First-principles data

crystal	case	theory	remark	adsorption energy, defined as E(adsorbate/surface) − E(surface) − E(free adsorbate) [eV]
TiBr₄ adsorbed on α-cristobalite SiO₂(101) with 4.9 × 10¹⁴ single silanols per cm²	adsorbed as the whole molecule, 0.61 per square nanometre	RPBE-D3//r²SCAN+rVV10	the same calculation in r2SCAN+rVV10 missed its lab check	-0.52